First-principles data

| Compound | Space group | System | Functional | Unit cell dimension a [angstrom] | Unit-cell parameter b [angstrom] | Lattice constant c [angstrom] | Density ρ [g/cm³] | Mean NN distance [angstrom] | d_min(O–first shell) [angstrom] |
|---|---|---|---|---|---|---|---|---|---|
| BaIrO₂ | Cmcm | biaxially strained by -1% in the (010) plane | DFT-r2SCAN | 5.629 | 9.476 | 5.104 | 8.821 | 2.205 | 2.027 |